Simulation summary

DFT (LDA) predicts that Rb2CrF5 (P4/mmm) (+4.5% (001) biaxial strain) has a max. atomic spin moment ms of 2.927 μ_B.
DFT-r2SCAN gives Ti2Ge2O7 (C2/m) (remark: doubtful: it relaxed to a cell whose proportions differ from the given one's by over 8%) a max. atomic spin moment ms of 0.805 μ_B.
DFT-PBEsol gives MgCuF4 (P21/c) (on the lattice of MgAgF4) a max. atomic spin moment ms of 0.724 μ_B.
DFT-HSE06 predicts that NaCeSe2 (R-3m) has a max. atomic spin moment ms of 0.987 μ_B.
DFT (LDA) gives VCr3Se3S3 (P1) (remark: not the ground state) a max. atomic spin moment ms of 2.758 μ_B.
OFR2 predicts that In2MnCdF6 (Fm-3m) (remark: not the ground state) has a max. atomic spin moment ms of 4.524 μ_B.
DFT-r2SCAN gives Cd4MnSeTe4 (R3m) (remark: not the ground state) a max. atomic spin moment ms of 4.578 μ_B.
DFT (LDA) predicts that CoPb2I6 (C2/m) has a max. atomic spin moment ms of 2.281 μ_B.